DFT results

At the hybrid DFT (HSE06) level, W3In intermetallic (Pm-3n) shows a lowest optical-branch frequency at the BZ center (negative for an imaginary mode) of 78.91 cm⁻¹.
At the SevenNet-l3i5 (machine-learned potential) level, NiWO4 (P2/c) (+3% biaxial strain in the (100) plane, other dimensions held) (remark: not the ground state) shows a lowest optical-branch frequency at the BZ center (negative for an imaginary mode) of 87.01 cm⁻¹.
At the DFT (r2SCAN) level, AlBN2 (Pmc21) shows a lowest optical-branch frequency at the BZ center (negative for an imaginary mode) of 264.4 cm⁻¹, an average κ_L at 300 K of 61.04 W/m-K and a directionally averaged lattice thermal conductivity at 300 K without isotope scattering of 62.09 W/m-K.
At the DFT (PBEsol) level, TiNbSnC (P-3m1) shows a lowest optical-branch frequency at the BZ center (negative for an imaginary mode) of 73.56 cm⁻¹, a basal-plane resistivity due to electron-phonon scattering at 300 K of 14.04 μΩ cm, a phonon-limited electrical resistivity ρ_c at 300 K of 71.43 μΩ cm, a λ_e-ph of 0.376 and an average distance an electron travels between collisions at 300 K of 6.994 nm.